First-principles data

[HSE06] monoclinic RuCo5Ni4 (Pm, No. 6) (remark: doubtful: it includes the strain energy of another functional's geometry): formation enthalpy = -0.06 eV atom⁻¹
[WC] rhombohedral ordered Mg0.4Zn0.6S0.8Te0.2 (R3m, No. 160) (remark: doubtful: it includes the strain energy of another functional's geometry): formation enthalpy = -0.83 eV atom⁻¹
[PBEsol] orthorhombic IrIn2BiO8 (Cmmm, No. 65) (remark: not the ground state): formation enthalpy = -1.17 eV atom⁻¹
[PBEsol] orthorhombic ScAl2Te4 (Imma, No. 74): formation enthalpy = -0.60 eV atom⁻¹